DFT results

Sr4PbSe5 (I4/m) was studied in GGA-PBEsol, where its calculated widest gap in the density of states around E_F equals 2.134 eV and its calculated occupied-unoccupied gap equals 2.134 eV.
Within HSE06, spinel nickel germanate is found to have a calculated widest gap in the density of states around E_F of 3.796 eV, a calculated occupied-unoccupied gap of 3.796 eV and a highest spin moment of any atom of 1.710 μB. In experiments on it, the ordered moment is 2.2 μB (cubic, for Ni, 4.2 K).